DFT results

r2SCAN run on Ta5WCrC5 in Cm, (401) surface finished: surface energy = 2.09 J/m²